Mn4C (Pm-3m)
functional: PBEsol
remark: doubtful
formation energy per atom: -0.05 eV/atom

Ga3In3As4Sb2 (P3m1)
functional: PBEsol
formation energy per atom: -0.13 eV/atom